Compound & Space group & Case & Functional & Result \\
\hline
marcasite-type RuN2 & - & uniaxial ε_[001] = +4.5%, ε_⊥ = 0 & SCAN & energy difference ΔE with respect to the unstrained lattice 23.87 meV/atom; axial stress under uniaxial loading (tensile positive) 18.12 GPa \\
SnO & Pmn21 & +2% equibiaxial strain in (001), other strain components zero & rVV10 & energy difference ΔE with respect to the unstrained lattice 3.316 meV/atom; mean in-plane stress σ_∥ (positive = tensile) 1.269 GPa \\
stannite Cu2HgSnS4 & - & +1.5% equibiaxial strain in (001), other strain components zero & r2SCAN+SOC & energy difference ΔE with respect to the unstrained lattice 4.453 meV/atom; mean in-plane stress σ_∥ (positive = tensile) 2.160 GPa \\
MgLa2GeO6 & R-3 & uniaxial ε_[11-20] = +3%, ε_⊥ = 0 & DFT (PBEsol) & energy difference ΔE with respect to the unstrained lattice 8.712 meV/atom; axial stress under uniaxial loading (tensile positive) 7.775 GPa \\
HfSnS4 & P-3m1 & (0001)-plane biaxial strain: +1.5% & DFT-LDA & energy difference ΔE with respect to the unstrained lattice 4.681 meV/atom; mean in-plane stress σ_∥ (positive = tensile) 2.402 GPa \\
IrPtSn4 & P4/mmm & +0.8% biaxial strain in the (001) plane & r2SCAN+SOC & energy difference ΔE with respect to the unstrained lattice 0.971 meV/atom; mean in-plane stress σ_∥ (positive = tensile) 1.096 GPa \\
PbSnSSe & P2/m & (010)-plane biaxial strain: -0.8% & r2SCAN+rVV10+SOC & energy difference ΔE with respect to the unstrained lattice 1.152 meV/atom; mean in-plane stress σ_∥ (positive = tensile) -0.885 GPa \\
ZrTi2Ni3Si3 & P3m1 & (0001)-plane biaxial strain: -1.5% & DFT-LDA & energy difference ΔE with respect to the unstrained lattice 7.114 meV/atom; mean in-plane stress σ_∥ (positive = tensile) -5.317 GPa \\
In4AlPAs4 & R3m & -3% uniaxial strain along [11-20], other dimensions held & r2SCAN meta-GGA & energy difference ΔE with respect to the unstrained lattice 8.809 meV/atom; axial stress under uniaxial loading (tensile positive) -3.597 GPa \\
SnPbGe3Si3 & Pm & (001)-plane biaxial strain: -1.6% & GFN1-xTB (tight binding) & energy difference ΔE with respect to the unstrained lattice 3.792 meV/atom; mean in-plane stress σ_∥ (positive = tensile) -1.413 GPa \\
Ga4Al3PAs6 & R3m & uniaxial [0001] strain of -1.5% & r2SCAN meta-GGA & energy difference ΔE with respect to the unstrained lattice 2.297 meV/atom; axial stress under uniaxial loading (tensile positive) -2.186 GPa \\
Li2O & P42/mnm & (001)-plane biaxial strain: +1% & DFT-LDA & energy difference ΔE with respect to the unstrained lattice 0.783 meV/atom; mean in-plane stress σ_∥ (positive = tensile) 1.366 GPa \\